compound	space group	case	theory	remark	result
GaZr₂C	P6₃/mmc	-	PBEsol	-	heat of formation -0.81 eV per atom
BiIn₅Au₆	R32	-	optB86b-vdW	-	density of states within about 0.4 eV of the Fermi energy 0.376 states/eV per atom
C₁₀H₈BrP₃O₂	P2₁/m	-	r2SCAN+D3(BJ)	-	orientationally averaged effective hole mass (harmonic average) 3.938 m₀
HgAuHf₄C₂	P6̄m2	-	r2SCAN	-	heat of formation -0.80 eV per atom
InMnGe	I4mm	-	PBEsol	-	calculated electronic band gap 0.00 eV
MnFeRhGe	F-43m	-	HISS	doubtful	volume per atom 13.6 Å^3/atom
HfBa₂OS₃	Immm	+1% biaxial strain in the (001) plane, other dimensions held	GW (G₀W₀@r2SCAN)	-	calculated lowest direct band-gap energy E_dir 3.141 eV
Ga5ScN6	Pmm2	-	PBEsol	-	lowest q = 0 optical phonon frequency ν_opt (minus sign if imaginary) 93.74 cm-1; direction-averaged optical dielectric constant 6.199; directionally averaged long-wavelength refractive index 2.490
Ga₃In₃P₂As₄	P3m1	-	TPSSh	-	calculated lowest direct band-gap energy E_dir 0.723 eV
TaLiTe₂	P6₃/mmc	-	PBEsol	-	average electron effective mass 0.40 m₀
ZnFe₈	I4/mmm	-	r2SCAN	-	net magnetic moment μ 2.33 μ_B/atom
GaLiK₂F₆	Fm3̄m	at 10 GPa	GLLB-SC	doubtful	orientationally averaged effective hole mass (harmonic average) 2.965 m₀
BiSc₈SbTe₆	Fmm2	+2% uniaxial strain along [010], other dimensions held	PBEsol	-	density of states within about 0.4 eV of the Fermi energy 0.702 states/eV per atom; E_strained − E_unstrained 3.500 meV/atom; applied uniaxial stress (σ > 0 for tension) 2.100 GPa
RuCo₂Ir₁₂	I4/m	-	MS0	-	density of states within about 0.4 eV of the Fermi energy 0.856 states/eV per atom; near-E_F spin polarization 5.17 %; maximum spin magnetic moment on a single atom 1.938 μ_B
Ga₂STe₂	R3̄m	-	vdW-DF2	-	density of states within about 0.2 eV of the Fermi energy 0.586 states/eV per atom
C6H4ClNO	P21	-	r2SCAN+D3(BJ)	doubtful	average electron effective mass 4.08 m₀